Simulation summary

Q: What does HSE give for orthorhombic Au3PS4 in Pmn21?
A: The calculated bandgap energy is 1.9 eV.